Mn2Pd9Al in P4/mmm by N12 -> density of electronic states g(E) within roughly 0.4 eV on either side of the Fermi level 0.857 states/eV per atom, spin polarisation of the electronic states near the Fermi level 5.04 %, maximum local spin moment 3.708 μB
Ca2LaAlN in P4/mmm, neutral Ca-on-La antisite, 30-atom cell by TM -> density of electronic states g(E) within roughly 0.4 eV on either side of the Fermi level 0.759 states/eV per atom
MAX-phase niobium gallium carbide, magnesium incorporated on the gallium sublattice (Mg_Ga), 1 in 8 by HSE06 hybrid DFT -> density of electronic states g(E) within roughly 0.4 eV on either side of the Fermi level 0.321 states/eV per atom
Mo5Ag2 in I4/mmm, In substituting for Ag, 1 in 10 by HSE12s (remark: doubtful: the cells may differ in a second way, such as a distortion that only some of them made, so their differences needn't come from the stated change) -> density of electronic states g(E) within roughly 0.4 eV on either side of the Fermi level 0.488 states/eV per atom